Computed values

r²SCAN-D4/SMD//B3LYP-D4 run on the aqueous cleavage of the Si-N bond of Si(NH2)3-N(SiH3)2 (a cluster model of silicon nitride) by H2F3⁻, 3 further explicit waters, etchant at 1 mol/L, associative path (remark: this method missed its lab check; in ωB97M-V/SMD it lies below a neighboring minimum, so is no barrier from that side) finished: relative free energy of the second transition structure (H transfer) at 25 °C, with the sum of the isolated reactants set to zero = -11.4 kJ mol⁻¹
ωB97M-V/C-PCM//B3LYP-D4 run on the aqueous cleavage of the Si-O bond of Si(OH)2(O⁻)-OSiH3 (a cluster model of SiO2 in an alkali) by water (helped by H3PO4), 3 further explicit waters, etchant at 1 mol/L, associative path (remark: this method missed its lab check; in ωB97M-V/SMD it lies below a neighboring minimum, so is no barrier from that side) finished: relative free energy of the second transition structure (H transfer) at 25 °C, with the sum of the isolated reactants set to zero = -26.6 kJ mol⁻¹, Gibbs free energy of TS3 (H transfer) relative to the separated reactants at 25 °C = -25.0 kJ mol⁻¹
ωB97M-V/C-PCM//B3LYP-D4 run on In–O bond cleavage in In(OH)F(H2O)-OIn(OH)2(H2O) (a cluster model of In2O3) by F⁻ in aqueous solution, plus 3 explicit H2O, etchant conc. 1 M, route beginning with attachment of the incoming group to the metal (remark: this method missed its lab check; in ωB97M-V/SMD it lies below a neighboring minimum, so is no barrier from that side; includes the metal's uptake of water; the metal may hold too few waters; forms with a further bridge, which can be much lower, were left out) finished: ΔG(isolated reactants → transition state 2) for cleavage of the In–O bond at 25 °C = -61.3 kJ mol⁻¹
ωB97M-V/SMD//B3LYP-D4 run on Si–N scission of a water-solvated silicon nitride cluster (Si(NH2)3-N(SiH3)2) by H3PO4 in combination with the H3O⁺ cation, associative mechanism, 3 additional explicit waters, preformed etchant complex at 1 mol/L (remark: this method missed its lab check; in ωB97M-V/SMD it lies below a neighboring minimum, so is no barrier from that side) finished: relative free energy of the second transition structure (H transfer) at 25 °C, with the sum of the isolated reactants set to zero = -82.3 kJ mol⁻¹, Gibbs free energy of the fourth transition state (H transfer) relative to the separated reactants at 25 °C = -123.2 kJ mol⁻¹
r²SCAN-D4/SMD//B3LYP-D4 run on Si-H scission by NH3 (aq., SiH(SiH3)2-H cluster for Si), direct mechanism with no adduct intermediate, 3 additional explicit waters, etchant concentration 1 mol/L (remark: this method missed its lab check; in ωB97M-V/SMD it lies below a neighboring minimum, so is no barrier from that side) finished: relative free energy of the second transition structure (H transfer) at 25 °C, with the sum of the isolated reactants set to zero = 138.6 kJ mol⁻¹
PBE0-D3(BJ)/SMD//B3LYP-D4 run on the aqueous oxidation of the Si-Si bond of SiH2(OH)-Si(SiH3)3 (a cluster model of silicon) by H2O2, 3 further explicit waters, etchant at 1 mol/L, multistep oxidation (remark: this method missed its lab check; in ωB97M-V/SMD it lies below a neighboring minimum, so is no barrier from that side) finished: Gibbs energy ΔG at 25 °C of transition state 2 (2 hydrogen transfers) referenced to infinitely separated reactants = 63.6 kJ mol⁻¹
LC-ωPBE-D3(BJ)/SMD//B3LYP-D4 run on Ge-Ge bond cleavage by NH3 in the germanium cluster model GeH2(GeH3)-GeH3 in water, direct mechanism with no adduct intermediate, 3 additional explicit waters, etchant concentration 1 mol/L (remark: this method missed its lab check; no saddle was found, so a constrained structure stands in for it) finished: G_rel(TS2) at 25 °C (Ge–O bond making, isolated reactants = 0) = 155.6 kJ mol⁻¹
r²SCAN-D4/SMD//B3LYP-D4 run on aqueous-phase reaction of OH⁻ with Si(SiH3)2F-SiH3 (Si cluster model) that breaks the Si-Si bond, extra explicit waters: 3, etchant: 1 M, mechanism: associative (remark: this method missed its lab check; no saddle was found, so a constrained structure stands in for it) finished: ΔG_TS2 (Si-Si breaking, T = 25 °C, relative to the free reactants) = 17.6 kJ mol⁻¹
ωB97M-V/C-PCM//B3LYP-D4 run on the aqueous cleavage of the Si-Ge bond of Si(GeH3)2(OH)-GeH3 (a cluster model of SiGe) by F⁻, 3 further explicit waters, etchant at 1 mol/L, associative path (remark: this method missed its lab check; no saddle was found, so a constrained structure stands in for it) finished: ΔG(isolated reactants → transition state 2) for cleavage of the Si–Ge bond at 25 °C = 31.1 kJ mol⁻¹
ωB97M-V/SMD//B3LYP-D4 run on aqueous cleavage of the Si-Si bond of Si(OH)-Si at a corner of a ten-atom cage cut from silicon and capped with H, as on a (111) face (a cluster model of silicon) by water, extra explicit H2O: 3, medium: pure water, mechanism: associative (remark: this method missed its lab check; in ωB97M-V/SMD it lies below a neighboring minimum, so is no barrier from that side; the vibrations don't confirm a saddle) finished: ΔG_TS2 (Si-Si breaking, T = 25 °C, relative to the free reactants) = 99.6 kJ mol⁻¹
ωB97M-V/SMD//B3LYP-D4 run on hydrolytic cleavage of the Si–O bond in aqueous SiF3-OH, extra explicit H2O: 3, medium: pure water, mechanism: associative (remark: this method missed its lab check; in ωB97M-V/SMD it lies below a neighboring minimum, so is no barrier from that side) finished: relative free energy of the second transition structure (H transfer) at 25 °C, with the sum of the isolated reactants set to zero = 3.8 kJ mol⁻¹
r²SCAN-D4/SMD//B3LYP-D4 run on the aqueous cleavage of the Ge-O bond of Ge(OH)3-OGe(OH)3 (a cluster model of GeO2) by HF2⁻ with NH4⁺, 3 further explicit waters, etchant at 1 mol/L, its parts already together, associative path (remark: this method missed its lab check; in ωB97M-V/SMD it lies below a neighboring minimum, so is no barrier from that side) finished: relative free energy of the second transition structure (H transfer) at 25 °C, with the sum of the isolated reactants set to zero = -8.9 kJ mol⁻¹
ωB97M-V/C-PCM//B3LYP-D4 run on Si-C bond oxidation by H2SO5(aq) (low-k organosilicate, cluster model Si(OH)3-CH3), 3 extra explicit H2O, preassociated etchant at 1 mol/L, multistep oxidation (remark: this method missed its lab check; probably too high, as this functional overestimates saddles with a long O-O bond) finished: Gibbs energy of the second transition state relative to the separated reactants (C-O forms, Si-C breaks, O-O breaks and 2 H transfers, 25 °C) = 167.0 kJ/mol
ωB97M-V/C-PCM//B3LYP-D4 run on aqueous cleavage of the Si-O bond of Si(SiH3)3-OH (a cluster model of silicon) by HF2⁻, extra explicit waters: 3, etchant: 1 M, mechanism: associative (remark: this method missed its lab check; in ωB97M-V/SMD it lies below a neighboring minimum, so is no barrier from that side) finished: Gibbs energy of the Si–O cleavage/H-transfer transition state TS2 at 25 °C relative to the reactants at infinite separation = 41.3 kJ mol⁻¹
PBE0-D3(BJ)/SMD//B3LYP-D4 run on Si–N bond scission by aqueous HF/HCl in the SiN_x model cluster Si(NHSiH3)2(OH)-NHSiH3, associative mechanism, 3 additional explicit waters, preformed etchant complex at 1 mol/L (remark: this method missed its lab check; in ωB97M-V/SMD it lies below a neighboring minimum, so is no barrier from that side) finished: relative free energy of the second transition structure (H transfer) at 25 °C, with the sum of the isolated reactants set to zero = -13.5 kJ mol⁻¹
PBE0-D3(BJ)/SMD//B3LYP-D4 run on rupture of the Ge–O linkage of Ge(OH)3-OH by the F⁻ anion with water as solvent, extra explicit waters: 3, etchant: 1 M, mechanism: associative (remark: this method missed its lab check; in ωB97M-V/SMD it lies below a neighboring minimum, so is no barrier from that side) finished: Gibbs energy ΔG at 25 °C of transition state 2 (2 hydrogen transfers) referenced to infinitely separated reactants = 62.0 kJ mol⁻¹
r²SCAN-D4/SMD//B3LYP-D4 run on Si-N bond-breaking reaction of the SiON model cluster Si(OSiH3)(NH2)2-NHSiH3 by acid hydrolysis with H3O⁺ as the aqueous etchant, extra explicit waters: 3, etchant: 1 M, mechanism: associative (remark: this method missed its lab check; in ωB97M-V/SMD it lies below a neighboring minimum, so is no barrier from that side) finished: relative free energy of the second transition structure (H transfer) at 25 °C, with the sum of the isolated reactants set to zero = -12.4 kJ mol⁻¹, Gibbs free energy of TS3 (2 H transfers) relative to the separated reactants at 25 °C = -17.0 kJ mol⁻¹
ωB97M-V/SMD//B3LYP-D4 run on NH3-assisted Ga-P hydrolysis step in aqueous etching of GaP (modeled by the Ga(OH)2(H2O)-PH2 cluster), explicit solvation by 3 extra waters, 1 molar etchant, hydrolytic mechanism (remark: this method missed its lab check; in ωB97M-V/SMD it lies below a neighboring minimum, so is no barrier from that side; includes the metal's uptake of water; the metal may hold too few waters) finished: Gibbs energy of the Ga–P cleavage/H-transfer transition state TS2 at 25 °C relative to the reactants at infinite separation = 2.3 kJ mol⁻¹
PBE0-D3(BJ)/SMD//B3LYP-D4 run on Ge-H bond cleavage in Ge(SiH3)2(OH)-H (SiGe cluster model) by aqueous OH⁻, extra explicit waters: 3, etchant: 1 M, mechanism: associative (remark: this method missed its lab check; no saddle was found, so a constrained structure stands in for it) finished: ΔG(isolated reactants → transition state 2) for cleavage of the Ge–H bond at 25 °C = 100.9 kJ mol⁻¹
r²SCAN-D4/SMD//B3LYP-D4 run on breaking of the silicon–oxygen bond of SiF3–OB(OH)2, a molecular model of borosilicate glass, by solvent water, extra explicit H2O: 3, medium: pure water, mechanism: associative (remark: this method missed its lab check; in ωB97M-V/SMD it lies below a neighboring minimum, so is no barrier from that side) finished: relative free energy of the second transition structure (H transfer) at 25 °C, with the sum of the isolated reactants set to zero = -4.6 kJ mol⁻¹, ΔG‡ of TS4 (Si–O bond scission) measured from the separated reactants at 25 °C = 12.4 kJ mol⁻¹
ωB97M-V/SMD//B3LYP-D4 run on Si(OH)2-Si + HF reaction in water (Si–Si cleavage, (100)-like edge of the H-capped Si10 cage), extra explicit waters: 3, etchant: 1 M, mechanism: associative (remark: this method missed its lab check; the vibrations don't confirm a saddle) finished: ΔG_TS2 (Si-Si breaking, T = 25 °C, relative to the free reactants) = 57.5 kJ mol⁻¹
PBE0-D3(BJ)/SMD//B3LYP-D4 run on SiHF-Si + OH⁻ reaction in water (Si–Si cleavage, (100)-like edge of the H-capped Si10 cage), extra explicit waters: 3, etchant: 1 M, mechanism: associative (remark: this method missed its lab check; no saddle was found, so a constrained structure stands in for it) finished: ΔG_TS2 (Si-Si breaking, T = 25 °C, relative to the free reactants) = -5.7 kJ mol⁻¹
PBE0-D3(BJ)/SMD//B3LYP-D4 run on aqueous cleavage of the Si-Si bond of SiH3-SiH3 (a cluster model of silicon) by water, direct mechanism in pure water, no adduct, 3 extra explicit H2O (remark: this method missed its lab check; in ωB97M-V/SMD it lies below a neighboring minimum, so is no barrier from that side) finished: Gibbs energy ΔG at 25 °C of transition state 2 (2 hydrogen transfers) referenced to infinitely separated reactants = 101.7 kJ mol⁻¹
r²SCAN-D4/SMD//B3LYP-D4 run on aqueous cleavage of the Si-As bond of SiH2(OH)-AsH2 (a cluster model of arsenic-doped silicon) by OH⁻, extra explicit waters: 3, etchant: 1 M, mechanism: associative (remark: this method missed its lab check; in ωB97M-V/SMD it lies below a neighboring minimum, so is no barrier from that side) finished: ΔG(isolated reactants → transition state 2) for cleavage of the Si–As bond at 25 °C = 3.2 kJ mol⁻¹